Computed values

Task: estimate the PBEsol result for CaLa$_2$In in P4/mmm.
Answer: volume 32.5 Å³ per atom

Q: What does rVV10 give for SiO$_2$ in P$\bar{3}$m1?
A: The lowest optical phonon frequency at Γ (imaginary shown as negative) is 524.8 cm^-1.

Task: estimate the r²SCAN result for ordered Mg$_{0.5}$Zn$_{0.5}$Se in Pmn2$_1$.
Answer: static dielectric constant 7.9

Task: estimate the HSE06 result for LiCd2GaTe4 in I-42m (remark: without LO-TO splitting).
Answer: ω$_{max}$(Γ) 292 cm^-1

Task: estimate the PBEsol result for SrCdSSe in R3m.
Answer: static dielectric constant 18.8

Task: estimate the r²SCAN result for WCrB$_2$ in Amm2.
Answer: DOS near E$_F$ (about ±0.2 eV) 0.502 states/eV per atom and ⟨v$_F$⟩ 4.576 10⁵ m/s

Q: What does PBEsol give for CuTaO$_3$ in R$\bar{3}$c (remark: doubtful)?
A: The relative permittivity ε$_r$ (electronic contribution, averaged over directions) is 9.531 and the zero-frequency electronic refractive index (directional average) is 3.087.

Q: What does HISS give for ordered AgBr$_{0.5}$Cl$_{1.5}$ in Pm?
A: The DOS near E$_F$ (about ±0.4 eV) is 0.572 states/eV per atom.